Calculated properties

La2O2Se (P-3m1), (0001) surface, O termination above La by r²SCAN -> scalar surface stress ½ Tr f (positive if tensile) 3.4 N/m
BaCr2As2 (I4/mmm), (001) surface, a half layer of Ba termination above As by r²SCAN -> scalar surface stress ½ Tr f (positive if tensile) 0.5 N/m